Calculated properties

orthorhombic Ta4Mo3Ir [Pmmm], +2.4% biaxial (001) strain at constant perpendicular cell length | r2SCAN+SOC | density of states within about 0.2 eV of the Fermi energy: 0.561 states/eV per atom | strain-induced change in total energy: 31.43 meV per atom | half-trace of the in-plane stress tensor (compression negative): 12.03 GPa
chalcopyrite copper aluminum telluride, -2.25% [001] uniaxial strain, lateral dimensions fixed | DFT (PBEsol) | reciprocal of the direction-averaged inverse hole effective mass: 0.243 m₀ | strain-induced change in total energy: 3.562 meV per atom | σ_uniaxial (tensile > 0): -1.846 GPa
AlBrF [P-1] | B3LYP | calculated bandgap: 4.6 eV
orthorhombic chromium sulfide chloride (CrSCl) [Pmmn], -1% (001) biaxial strain | HSE06 hybrid DFT | highest spin moment of any atom: 2.818 μB
tetragonal scheelite BVO | r2SCAN meta-GGA | calculated lowest direct band-gap energy E_dir: 2.493 eV
orthorhombic triiron boride (Fe3B) [Pnma], +1.5% [001] uniaxial strain | MACE-MPA-0 (machine-learned potential) | volume per atom: 10 A^3/atom
UPt [Cmcm], +3.6% biaxial strain in the (001) plane, other dimensions held | WC (remark: doubtful: a label or description may not fit the structure that was computed) | highest spin moment of any atom: 1.091 μB
ZrSnS4 [Imm2] | rev-vdW-DF2 | me*: 0.85 m₀